Simulation summary

- bare Mo(110), surface Mo atom (bonded to H and 10 Mo, and to Ta of the adsorbate; 0.1 Å above the adsorbate-free surface's top heavy atom) beside intact adsorbed Ta(NMe2)5, coverage 0.89 per nm²: PBEsol ΔSCF on r2SCAN+rVV10 geometries (remark: its lab check passed, but had no case like this; partly dissociated, with a bond stretched by over 18%; at best metastable, as a reacted form is lower) Mo 3d5/2 binding energy (referenced to the Fermi level, calibrated to one measured line) 227.75 eV, Mo 3d5/2 chemical shift referenced to the substrate's own Mo 3d5/2 line -0.15 eV